First-principles data

| compound | space group | system | theory | remark | result |
|---|---|---|---|---|---|
| SrSb3 | C2/m | - | r2SCAN+D3(BJ) | - | N(E) within ~0.4 eV of EF 0.152 states/eV per atom |
| Y2Se2Te | P-3m1, #164 | cell parameters taken from Y2S2Te | DD-PBE0 | - | calculated minimum direct band gap 2.020 eV |
| Ga5P4Sb | R3m, #160 | - | r2SCAN | - | frequency of the lowest Γ-point optical mode (negative values denote imaginary frequencies) 43.62 1/cm |
| YRhPO | P4/nmm, #129 | - | PBEsol | - | calculated Eg 0.00 eV |
| MgHgZn2Se4 | P-4m2, #115 | -4.5% (001) biaxial strain | WC | - | calculated Eg 0.53 eV |
| La2PdZn | Amm2, #38 | - | HSE06 | - | N(E) within ~0.2 eV of EF 0.888 states/eV per atom; Fermi-surface average of vF 2.694 10⁵ m/s |
| BaZn2N2 | P-3m1, #164 | - | BEEF-vdW | without LO-TO splitting | highest Γ-point phonon frequency 436 1/cm |
| BaTiAs2S8 | P-3 | - | optB88-vdW | - | effective mass of electrons 1.36 m_e |
| Zr2Pt2GeSn | R3m, #160 | - | PBEsol | doubtful | ε∞ (isotropic average) 17.27; zero-frequency electronic refractive index (directional average) 4.155 |
| Fe8In | I4/mmm, #139 | - | r2SCAN | without LO-TO splitting | highest Γ-point phonon frequency 309 1/cm |
| Ga3AlP2As2 | P3m1, #156 | uniaxially strained by +0.8% along [1-100] | PBEsol | doubtful | ε∞ (isotropic average) 11.00; zero-frequency electronic refractive index (directional average) 3.316 |
| AuAlS2 | R-3m | - | MACE-MPA-0+D3(BJ) (machine-learned potential) | - | VRH shear modulus G 29.28 GPa; E_VRH 78.73 GPa; elastic stiffness constant C11 105.0 GPa; elastic stiffness constant C12 46.39 GPa; elastic stiffness constant C13 56.73 GPa; elastic stiffness constant C33 320.1 GPa |
| SnPbGe4S2Te4 | Cm, #8 | +1.5% (001) biaxial strain | PET-OMAD-S (machine-learned potential) | - | E(ε) − E(0) 1.852 meV atom⁻¹; mean in-plane stress σ∥ (positive = tensile) 0.756 GPa |
| Ge3C | P-6m2 | - | PBEsol | without LO-TO splitting | highest Γ-point phonon frequency 796 1/cm |
| In2PAs | P3m1, #156 | +2.4% (0001) biaxial strain | GFN1-xTB (tight binding) | - | volume 28.1 Å^3/atom |
| AcScTeO6 | P312, #149 | uniaxially strained by +1% along [0001] | PBEsol | - | calculated minimum direct band gap 2.896 eV |